DFT results

Formula, Case, Functional, Remark, Most stable defect charge state with the Fermi energy at the top of the silicon valence band [e], Stable charge state at the Si CBM [e]
"V_Si near the SiO₂/Si(001) interface, model 3", "4.8 Å into the Si from interface 2, Si coordination 4", HISS, one site in one model; shallow levels aren't counted; a nearby site is lower; a lower state of another sort isn't counted; the defect moves or rebonds away from this site, 1, -1